Computed values

Lu1 O2 Rb1 in P6₃/mmc, no. 194 by DFT-r2SCAN -> formation energy -2.95 eV/atom
B4 Ca1 O12 Ti3 in C2, no. 5 by r2SCAN+U shifted to the HSE06 gap -> refractive index n for 589 nm light polarised at 45° to the c axis 1.72, n (E ∥ b, λ = 589 nm) 1.87, principal refractive index at 589 nm (22° from a) 1.91